At the WC level, a sheet of Zr2Sn2S4TeSe3 (remark: doubtful: it includes the strain energy of another functional's geometry) shows an energy of mixing from ZrSnS2Se2 and ZrSnS2Te2 as such sheets of 1.672 meV/atom. At the WC level, a 2D sheet of Zr2Sn2S4Te3Se (remark: doubtful: it includes the strain energy of another functional's geometry) shows an energy of mixing from ZrSnS2Se2 and ZrSnS2Te2 as such sheets of 1.128 meV/atom.